Q: What does ωB97X-D3(BJ) give for gaseous SbCl2(NMe2)⁺ (doublet, cation of: dichloro(dimethylamido)antimony)?
A: The Sb Hirshfeld charge is 0.66 e, the Hirshfeld charge q(Cl) per atom is -0.07 e, the q_Hirshfeld(NMe2) is 0.48 e, the Hirshfeld spin population on the Sb atom is 0.01, the Hirshfeld atomic spin population of each Cl is 0.02 and the Hirshfeld spin pop. on NMe2 is 0.96.

Q: What does ωB97X-D3(BJ) give for gaseous Sb(OEt)2⁻ (singlet, anion of: diethoxoantimony)?
A: The Sb Hirshfeld charge is -0.18 e, the least positive Hirshfeld charge on one ethoxo ligand is -0.42 e and the most positive Hirshfeld charge on one ethoxo ligand is -0.40 e.

Q: What does ωB97X-D3(BJ) give for gaseous Sb(OMe)3⁻ (doublet, anion of: trimethoxoantimony)?
A: The Sb Hirshfeld charge is 0.24 e, the Hirshfeld charge of the least positive methoxo (OCH₃) ligand is -0.46 e, the highest sum of Hirshfeld atomic charges within one methoxide ligand is -0.33 e, the Hirshfeld spin population on the Sb atom is 0.75, the lowest Hirshfeld spin population on any one OMe ligand is 0.06 and the highest Hirshfeld spin population among the individual methoxo ligands is 0.10.

Q: What does ωB97X-D3(BJ) give for gaseous SbO⁻ (triplet, anion of: antimony monoxide)?
A: The Sb Hirshfeld charge is -0.43 e, the O Hirshfeld charge is -0.57 e, the Hirshfeld spin population on the Sb atom is 1.55 and the Hirshfeld spin population on the O atom is 0.45.

Q: What does ωB97X-D3(BJ) give for gaseous Sb(NH2)3⁺ (doublet, cation of: triamidoantimony)?
A: The Sb Hirshfeld charge is 0.77 e, the Hirshfeld charge on each NH2 ligand is 0.08 e, the Hirshfeld spin population on the Sb atom is 0.34 and the Hirshfeld α − β electron population on each amido ligand is 0.22.

Q: What does ωB97X-D3(BJ) give for gaseous SbBr2⁻ (triplet, anion of: antimony dibromide) (remark: a ground state's spin is unsure)?
A: The Sb Hirshfeld charge is -0.01 e, the Hirshfeld charge q(Br) per atom is -0.50 e, the Hirshfeld spin population on the Sb atom is 1.78 and the Hirshfeld atomic spin population of each Br is 0.11.

Task: estimate the ωB97X-D3(BJ) result for gaseous SbF2Cl (name: chlorodifluoroantimony).
Answer: Sb Hirshfeld charge 0.66 e, Hirshfeld charge q(F) per atom -0.25 e and Cl Hirshfeld charge -0.16 e

Q: What does ωB97X-D3(BJ) give for gaseous Sb(OH)⁺ (doublet, cation of: hydroxoantimony)?
A: The Sb Hirshfeld charge is 1.00 e, the Hirshfeld charge on the hydroxyl group is 0.00 e, the Hirshfeld spin population on the Sb atom is 0.93 and the Hirshfeld spin population of the OH ligand is 0.07.